Computed values

Ta2Nb2CN3 in C2/m, #12 by DFT (r2SCAN) (remark: doubtful: it includes the strain energy of another functional's geometry) → E_form -1.08 eV atom⁻¹
Zr2CrCN2 in P-3m1, #164 by DFT (PBE) → E_form -1.03 eV atom⁻¹
PrBiTe2Cl2 in P4mm, #99 by PBE+D3(BJ) → E_form -1.27 eV atom⁻¹
LaAgOS in P4/nmm, #129 by DFT (PBEsol) → E_form -2.06 eV atom⁻¹